We ran r2SCAN+U on monoclinic BaSr4O5 (C2/m, no. 12) and found that its calculated least direct gap is 3.45 eV.
We ran diffusion Monte Carlo on cohesion (with LDA's fixed nodes, against r2SCAN) on monoclinic K2B2S7 (C2/c, no. 15) and found that its correction by diffusion Monte Carlo to the cohesive energy is -0.03 eV per atom.
We ran an optimally tuned hybrid (PBE-based, with a spin-orbit correction) on Li2CdGeS4 (Pmn21) and found that its calculated excess of the least direct gap over the band gap, by the optimally tuned hybrid is 0.00 eV.
We ran r2SCAN on the cubic Sr3Ir4Pb13(211) surface (Pm-3n, no. 223) and found that its surface energy is 0.69 J/m2.
We ran r2SCAN on the tetragonal ReNi(100) surface (P4/mmm, no. 123) and found that its work function is 4.83 eV.
When MnCo3B4 (Pm) is calculated with r2SCAN, the volume is 7.8 Å³/atom.
We ran r2SCAN on orthorhombic Mn3Ga2Al (Cmmm, no. 65) and found that its energy of formation is -0.27 eV/atom.
We ran r2SCAN+rVV10 on the cubic perovskite potassium calcium chloride(100) surface and found that its surface energy is 0.28 J/m2.
We ran the RPA on formation and cohesion (on r2SCAN's orbitals) on tetragonal Ba2Tl (I4/mmm, no. 139) and found that its cohesive energy by the RPA is 2.25 eV per atom and its formation energy by the RPA is -0.312 eV per atom.
We ran r2SCAN on rhombohedral Mn2Pd3CuIn2 (R3m, no. 160) and found that its net moment is 1.10 μB/atom.
We ran AFQMC on cohesion (with the RPA's size correction) on Bi2O3 (P-3m1) and found that its cohesive energy by AFQMC is 3.87 eV per atom and its share of the cohesive energy that comes from correlation is 74.5 %. Experiment gives Bi2O3 (P21/c) a cohesive energy of 1735.6 kJ/mol, or 3.5977 eV per atom (298 K, enthalpy of atomisation at 298.15 K).
We ran r2SCAN+rVV10 on AgCdGaTe3 (I-42d) and found that its volume is 31.6 Å³/atom.
We ran r2SCAN+DMFT at 600 K with a fixed double counting on hexagonal LuFe4B (P6/mmm, no. 191) and found that its magnetic ions' share of the states at the poorer edge of the gap by DMFT, taken as 0 if there is no gap or a wide band sets it is 0.00 % and its mean lasting moment of the Fe atoms by DMFT is 1.06 μB.
We ran r2SCAN on the Cu3Au-type Mn3Sb(110) surface and found that its work function is 3.74 eV.
When monoclinic CaVSiO5 (C2/c, no. 15) is calculated with r2SCAN+U, the bulk modulus is 141 GPa.
We ran r2SCAN on WC-type osmium monoboride and found that its volume is 10.3 Å³/atom.
We ran diffusion Monte Carlo on cohesion (with LDA's fixed nodes, against r2SCAN+rVV10) on monoclinic Ba2SiTe4 (P2_1/m, no. 11) and found that its correction by diffusion Monte Carlo to the cohesive energy is -0.18 eV per atom.
We ran r2SCAN on tetragonal Mg2SnSiN4 (I-42m, no. 121) and found that its net moment is 0.00 μB/atom.
When hexagonal LaCo3GeC (P6/mmm, no. 191) (treated as non-magnetic) is calculated with r2SCAN, the density is 8.65 g/cm³, the cohesive energy is 5.11 eV/atom and the states at Fermi level is 0.266 per eV per atom.
When the (310) surface plane of cubic nickel orthotitanate (Ni2TiO4) (Fd-3m, no. 227) is calculated with r2SCAN+U, the surface energy is 1.79 J/m2.
We ran r2SCAN on spinel cadmium indate and found that its energy of formation is -1.70 eV/atom.
We ran r2SCAN+rVV10 on the cubic Cs2TlYBr6(111) surface (Fm-3m, no. 225) and found that its surface energy is 0.15 J/m2.
We ran HSE06 on rhombohedral PbP2S6 (R3, no. 146) and found that its calculated least direct gap is 1.04 eV.
When BaSi7N10 (Pc) is calculated with HSE06, the calculated least direct gap is 5.49 eV.